DFT results

rhombohedral Co1 Fe3 Sc2(11-20) surface (R-3m) by r²SCAN → surface formation energy 2.2 J/m2
monoclinic Ra3 Se1 Si3 Sn1 (Cc) by HSE06 → calculated energy gap 1.3 eV
rhombohedral B1 C2 N1 (R3m) by r2SCAN+rVV10 → bulk modulus B_0 411 GPa [measured: B1 C2 N1 (cubic): bulk modulus 282 GPa]
orthorhombic Ge1 Pb1 Sn1 Y1 (Cmcm) by r²SCAN → calculated energy gap 0.0 eV
cubic Al1 F8 Li5 (P4_332) by r²SCAN → bulk modulus B_0 63 GPa
Ti4GeSi7 (I212121) by r²SCAN → modulus of rigidity (G) 118 GPa, modulus of elasticity 279 GPa
tetragonal Cd1 Cu2 O4(101) surface (I4_1/a) by r2SCAN+U+rVV10 (remark: may be polar) → surface formation energy 1.8 J/m2
tetragonal Ag1 Sm1 Te2 (P-42_1m), neutral V(Te) defect by r2SCAN+rVV10 (remark: 4f moments left out) → M_tot(with vacancy) − M_tot(pristine) 0.00 μ_B
orthorhombic Cu1 Hf3 In1 Ir2 Sb2 (Imm2) by r²SCAN → bulk modulus B_0 144 GPa
Fe3Co2B3 (I-42m), (213) surface by r²SCAN → surface formation energy 2.3 J/m2
tetragonal Cs1 Cu1 S4 W1 (I-4) by HSE06+D3 → volume per atom 25 Å^3/atom
orthorhombic Al2 Bi1 F3 O3 (Pnma) by r2SCAN+D4 → volume per atom 11 Å^3/atom
rhombohedral Be1 Se1 Te1 Zn1(11-20) surface (R3m), slab: large by the study of adsorption in HSE06 (starting from r2SCAN's structures) → energy of adsorption of CO from the Heyd–Scuseria–Ernzerhof (HSE06) functional -0.62 eV
AlMo3Si2ON8H3 (P3m1) by r2SCAN+D4 → bulk modulus B_0 114 GPa
monoclinic Cl1 F2 Pr1 (P2_1/m) by r2SCAN+rVV10 → volume per atom 18 Å^3/atom
KSrI2F (P4/nmm) by optB86b-vdW → formation energy per atom -2.3 eV/atom
Cs7Ca2H11 (I4/mmm) by r2SCAN+rVV10 → magnetic moment per atom 0.0 Bohr magnetons per atom
cubic Ni5 Zn8(100) surface (I-43m), spin polarization neglected by r²SCAN → surface formation energy 1.6 J/m2
orthorhombic Cr1 Cu1 O4 (Cmcm) by r2SCAN+U → maximum local moment m_max 0.72 μ_B, magnetic polarization J 0.00 T, E(lowest non-FM order) − E(FM) -3 meV per magnetic atom
PdHf7O16 (Cc) by HSE06 → calculated energy gap 3.0 eV
orthorhombic La1 S3 Sb1 (Pna2_1) by the study of doping limits (r2SCAN, against HSE06's band edges) → E_pin(p-type) − E_VBM 0.49 eV, E_C − E_F at the n-type doping limit 0.43 eV, lesser of the p-type doping limit above E_V and the n-type doping limit below E_C 0.43 eV
cubic La1 N8 Ti7 (Fm-3m) by r²SCAN → magnetic moment per atom 0.0 Bohr magnetons per atom
Ba4As2Te (Cc), (11-2) surface by r2SCAN+rVV10 (remark: may be polar) → surface formation energy 0.7 J/m2
triclinic Cd5 Ga1 Ge3 Li7 O16 (P1) by DD-r2SCANH with spin-orbit coupling → DD-r²SCANH E_g(min. direct) − E_g(fundamental) 0.14 eV
monoclinic Ce1 Hf2 Mn2 O8 (C2/m), ion: O, by: vacancy, directions: 1 by HSE06 (on a learned potential's structures, which DFT didn't relax again where its forces were small, with any size correction from that potential's own relaxations, and in HSE06's lattice) (remark: here with no correction for the supercell's size) → HSE06 migration energy for vacancy-mediated O diffusion along the most favorable pathway 0.33 eV
orthorhombic Ba1 Nb2 O4 (Pbcm) by HSE06 → calculated smallest direct gap 1.52 eV
hexagonal Be7 Os5 Sm6 (P6_3/mcm) by r²SCAN → modulus of rigidity (G) 35 GPa, modulus of elasticity 94 GPa
orthorhombic As2 Ga1 Na3 Sr2 Te2 (Ibam) by r2SCAN+rVV10 → volume per atom 29 Å^3/atom
tetragonal Al2 Cd1 H4 P4 (I-4), carriers: holes by HSE06 with spin-orbit coupling where it matters, at 300 K → m*_DOS,h (HSE06) 1.35 m0
monoclinic In3 O17 Ti8(100) surface (C2/m) by r²SCAN → surface formation energy 0.4 J/m2
monoclinic Ca3 Mo1 O6 (P2_1/c) by HSE06 → calculated energy gap 3.8 eV
orthorhombic Al1 Bi1 O3 (Pmc2_1) by r²SCAN → energy separation to the next conduction band at the CBM 2.29 eV, minimum splitting between the top two valence bands near the VBM 0.20 eV, effective hole mass m_h* along the direction of smallest mass 0.45 m0, m_h* along the heaviest direction 2.29 m0, splitting between the spin-up and spin-down valence band maxima 0.00 eV, splitting between the top two valence bands at the VBM 0.43 eV